An O atom (bonded to 1 In, 1 Ga and 1 Zn at 1.82 to 2.07 Å) in low-density a-InGaZnO4 model with ρ = 5.24 g·cm⁻³ (quenched, defect-free, sample ID 4) was studied in LAK on r2SCAN geometries (remark: such values missed their lab check; a learned potential made the glass), where its ¹⁷O quadrupole coupling C_Q (eQV_zz/h) equals 5.08 MHz.